When Ni₉Pd₂Co (space group P4/mmm, #123) is calculated with r2SCAN, the DOS near EF (about ±0.4 eV) is 1.108 states/eV per atom, the electron spin polarization in an energy window around EF is -74.34 % and the highest spin magnetic moment among all atomic sites is 2.114 μ_B. When antimony selenide (Sb₂Se₃) (space group C2/m, #12) is calculated with r²SCAN+D3(BJ), the Hill shear modulus is 22.00 GPa, the Hill-averaged Young's modulus is 54.65 GPa and the Poisson's ratio (Hill) is 0.242. We ran GAM on a substitutional Co impurity at the Cu site in InCu₂Pd (space group P4/mmm, #123) (1/16 substitution) and found that its DOS near EF (about ±0.4 eV) is 0.432 states/eV per atom, its electron spin polarization in an energy window around EF is -15.80 %, its net magnetic moment of the simulation cell (spin only) is 1.289 μ_B and its highest spin magnetic moment among all atomic sites is 1.653 μ_B. When the (010) surface of Bi5Sb7 (space group Cm) (13.2 Å film) is calculated with HSE06 (remark: doubtful: the cells may differ in a second way, such as a distortion that only some of them made, so their differences needn't come from the stated change), the computed band-gap energy is 0.2 eV. When the (0001) facet of Zn₄Cu₂Mg (space group R-3m, #166) (film thickness 6.2 Å) is calculated with PBEsol, the surface energy is 1.2 J m⁻². When Cd3ZnS3Te (space group R3m) is calculated with PBEsol, the C13 is 42.18 GPa, the C33 is 96.09 GPa, the C44 is 16.20 GPa, the Poisson's ratio (Hill) is 0.358, the polycrystalline P-wave velocity is 4.018 km/s and the polycrystalline transverse sound velocity is 1.889 km/s. When the (100) surface of SrBe2P2 (space group I4/mmm) (9.1 Å film) is calculated with HSE06, the CBM depth below vacuum is 3.7 eV. When a neutral Te vacancy (next to 3 Mo) in WMo3Se4Te4 (space group Pmm2) (24-atom cell) is calculated with r²SCAN+rVV10, the mean radial shift ⟨Δr⟩ of the defect's first neighbours (negative if inward) is -0.075 angstrom and the largest host-atom relaxation distance is 0.106 angstrom. When a neutral Co monovacancy (next to 11 Co and 1 Ta) in Co₈Ta (space group I4/mmm, #139) (27-atom supercell) is calculated with BEEF-vdW, the DOS near EF (about ±0.4 eV) is 1.180 states/eV per atom, the electron spin polarization in an energy window around EF is -65.24 %, the net magnetic moment of the simulation cell (spin only) is 30.07 μ_B and the highest spin magnetic moment among all atomic sites is 1.519 μ_B. We ran PET-MAD-S 1.6 (machine-learned potential) on CdZnSnPbAs4 (space group I-4) and found that its volume per atom is 27 A^3/atom. We ran HSE06 on the (101) facet of B11 AgTi (space group P4/nmm, #129) (film thickness 5.4 Å) (remark: doubtful: it includes the strain energy of another functional's geometry) and found that its surface energy is 1.7 J m⁻². When AuBiSbF12 (space group P1) is calculated with r²SCAN+D3(BJ), the volume per atom is 14 A^3/atom. We ran PBEsol on the (010) facet of SnPb₃S₄ (space group C2/m, #12) (film thickness 4.1 Å) and found that its CBM depth below vacuum is 3.2 eV. When CaPtGa (space group P-6m2) is calculated with HISS, the DOS near EF (about ±0.4 eV) is 0.440 states/eV per atom. When PdZrGe (space group P2₁/m, #11) is calculated with PBEsol, the lowest zone-centre optic mode frequency (negative when imaginary) is 75.28 cm^-1. We ran r2SCAN on PdPt₄Ru (space group P4/mmm, #123) and found that its bulk modulus K is 264 GPa. We ran r2SCAN on stannite CuZn2InS4 (space group I-42m) and found that its a-axis lattice constant is 5.455 angstrom and its lattice parameter c is 10.95 angstrom. When a two-dimensional (2D) nanosheet of TiS₂I₂ (space group C2/m, #12) (3-layer) is calculated with PET-OMat-S+D3(BJ) (machine-learned potential), the cleaving energy is 0.3 J m⁻². We ran HSE06 on Sb substituting for S (site 1 of 3) in SrPS3 (space group P21/c) (1 in 24) and found that its computed max. energy gap near EF is 1.661 eV, its computed energy gap between occupied and unoccupied states is 1.273 eV and its net magnetic moment of the simulation cell (spin only) is 1 μ_B. When La₈As₃PSe₄ (space group R-3m, #166) is calculated with LDA, the DOS near EF (about ±0.4 eV) is 0.452 states/eV per atom. We ran MS2 on a substitutional Sn impurity at the In site in In₂Mg₅Sr (space group Immm, #71) (1/6 substitution) and found that its DOS near EF (about ±0.4 eV) is 0.367 states/eV per atom. When a neutral Ni monovacancy (9-fold site) in Ga₂Ni₄Y₂Sr (space group C2/m, #12) (27-atom supercell) is calculated with r²SCAN+rVV10, the DOS near EF (about ±0.4 eV) is 0.630 states/eV per atom. We ran PBEsol on MgZn4Se4Te (space group Cm) and found that its hole conductivity effective mass (directional harmonic mean) is 0.269 mₑ, its Hill shear modulus is 23.94 GPa, its Hill-averaged Young's modulus is 63.07 GPa, its Poisson's ratio (Hill) is 0.317 and its polycrystalline P-wave velocity is 4.224 km/s. We ran HSE06 on rocksalt magnesium selenide and found that its hole conductivity effective mass (directional harmonic mean) is 0.367 mₑ, its Hill shear modulus is 45.47 GPa, its Hill-averaged Young's modulus is 111.0 GPa, its C11 is 125.2 GPa, its C12 is 36.87 GPa and its C44 is 46.37 GPa.